Calculated properties

α-cristobalite SiO2(101) with a single-silanol density of 4.9 nm⁻², reaction O-SiH(OH)2* + H2O → O-Si(OH)3* + H2 (co-reactant's ligand exchange; following O-H* + SiH(NMe2)3 → O-SiH(NMe2)2* + HNMe2 and then O-SiH(NMe2)2* + H2O → O-SiH(NMe2)(OH)* + HNMe2 and then O-SiH(NMe2)(OH)* + H2O → O-SiH(OH)2* + HNMe2; the grafted Si is bonded to one O of the surface), cell area 1.63 nm² | transition-state theory on RPBE//r2SCAN+rVV10 (remark: r2SCAN+rVV10 missed its lab check on barriers; a higher saddle may lie on the way) | log10 of the rate of crossing the barrier in s⁻¹ (from the gas at 1 Torr, per free site, 100 °C): -15.7 | log10 of the rate of crossing the barrier in s⁻¹ (from the gas at 1 Torr, per free site, 200 °C): -11.9 | log10 of the rate of crossing the barrier in s⁻¹ (from the gas at 1 Torr, per free site, 300 °C): -9.5 | log10 of the rate of crossing the barrier in s⁻¹ (from the gas at 1 Torr, per free site, 400 °C): -7.8 | log10 of the rate constant of crossing the barrier in s⁻¹ (from the adsorbed state, 100 °C): -9.3 | log10 of the rate constant of crossing the barrier in s⁻¹ (from the adsorbed state, 200 °C): -4.7
bare Ta(110) surface, ordered monolayer of the thiol C12H10S (R-SH → RS* + ½ H2, R = biphenyl-4-yl), molecules packed at 5.21 per nm², 2 to a cell | rev-vdW-DF2 (remark: this kind of calculation missed its lab check; such changes were mostly too negative) | change in work function on coating: -2.11 eV